{"formula": "Ir(EtCp)(CO)2/O3 thermal ALD of Ir on Ir(111) with an additional H2 pulse at the end of each cycle", "case": "doses: 10 Pa for 2 s then 100 Pa for 10 s then 100 Pa for 10 s, with 5 s purges", "xc": "a mean-field microkinetic model on r2SCAN+rVV10//rev-vdW-DF2 (worse than guessing on published processes)", "remark": "this model missed its lab check; the precursor already loosens a ligand as it lands; the model has no sink for the precursor's carbon, so any that stays limits growth; no sign that the precursor is stable; near this end, may be a numerical spike", "T_max of the ALD window (temperature scan from 50 to 400 °C) [°C]": 400}